Simulation summary

At the r²SCAN on HSE06 geometries level, substitutional Cr on the In site in cubic indium(III) oxide (charge +2, spin 1/2, on the In site with 6 O at a mean 2.19 Å, about C2 symmetry, nucleus: Cr with 6 O at 1.73 to 2.24 Å, part of the defect and with the most spin) (remark: transition-metal guests' couplings missed their lab check; the orbital term is left out, and may be large; in a test radical the isotropic part was over 25% off the all-electron value) shows a ⁵³Cr dipolar hyperfine coupling A_dip (A∥ = A_iso + 2A_dip) of 23.8 MHz.